Computed values

crystal; symmetry; method; surface energy [J m⁻²]
(001)-oriented monoclinic Pt4ZnSi3 surface; Pm; DFT (r2SCAN); 1.52